Simulation summary

formula & space group & theory & theoretical VBM–CBM gap [eV] \\
\hline
orthorhombic Ga3AsP2 & Cmc21, #36 & HSE06+D3 & 2.00 \\
orthorhombic NaGa5S8 & Cmc21, #36 & HSE06 & 2.56 \\
rhombohedral MgNiF6 & R-3, #148 & HSE06 & 4.18 \\
Sc5Th2Zr3C4N6 & Cm & r2SCAN & 0.00 \\
tetragonal PbBiAl2O5F & P42/m, #84 & HSE06 & 3.13 \\
Mg2CrV6O12 & Cc & HSE06 & 2.12 \\
triclinic SrLa7Ti8Sb8O48 & P1, #1 & HSE06 & 1.94 \\
monoclinic K2(HCO3)F·H2O & P21/m, #11 & HSE06 & 6.95 \\